Computed values

non-crystalline Ga-Zn oxide of metal composition Ga:Zn = 1:5, Zn atom (bonded to 4 O; 2.58 Å from the defect) at interstitial H (charge -1; as a hydroxyl; nearest metals Zn at 2.5 Å, Zn at 2.5 Å, Zn at 2.6 Å, Zn at 2.6 Å and Zn at 2.9 Å) by LAK on r2SCAN geometries (remark: such values missed their lab check; a learned potential made the glass; it may ionize in a larger cell; metals trap two of the electrons, and in HSE06 such forms are almost never as stable as charge +1; includes a lasting rearrangement of the glass; the sign means little, as η is near 1) -> C_Q(⁶⁷Zn) -21.2 MHz